Computed values

monoclinic MgFeGe2O6 [C2/c, monoclinic] by r²SCAN+U => crystallographic density Dx 4.79 g cm⁻³, E_hull (compound itself excluded from the hull) 9 meV/atom
cubic ScNiAs [F-43m, cubic] by r2SCAN => crystallographic density Dx 6.11 g cm⁻³, E_hull (compound itself excluded from the hull) 7 meV/atom, atomisation energy per atom 4.92 eV atom⁻¹
rhombohedral KSc4Zr6C9F2 [R-3m, rhombohedral] by r²SCAN+rVV10 => crystallographic density Dx 5.17 g cm⁻³, E_hull (compound itself excluded from the hull) 49 meV/atom, atomisation energy per atom 6.95 eV atom⁻¹, density of states at the Fermi level 0.18 per eV per atom
monoclinic Li12Ag12Cu10Se3I32 [P2, monoclinic] by r²SCAN+rVV10 => crystallographic density Dx 4.72 g cm⁻³, E_hull (compound itself excluded from the hull) 79 meV/atom, atomisation energy per atom 2.78 eV atom⁻¹, density of states at the Fermi level 0.18 per eV per atom
tetragonal TiSnO3 by r2SCAN => crystallographic density Dx 5.37 g cm⁻³, E_hull (compound itself excluded from the hull) 94 meV/atom, atomisation energy per atom 5.76 eV atom⁻¹
Ni2BeSi [Pmn21] by r2SCAN => crystallographic density Dx 6.48 g cm⁻³, E_hull (compound itself excluded from the hull) 66 meV/atom, atomisation energy per atom 4.90 eV atom⁻¹, density of states at the Fermi level 0.31 per eV per atom
NaAgAl2O4 [P-3m1] by r²SCAN+rVV10 => crystallographic density Dx 5.11 g cm⁻³, E_hull (compound itself excluded from the hull) 2 meV/atom, atomisation energy per atom 5.43 eV atom⁻¹
TiPt6Sn [R-3m] by r2SCAN => crystallographic density Dx 17.67 g cm⁻³, E_hull (compound itself excluded from the hull) 11 meV/atom, atomisation energy per atom 5.91 eV atom⁻¹, density of states at the Fermi level 0.26 per eV per atom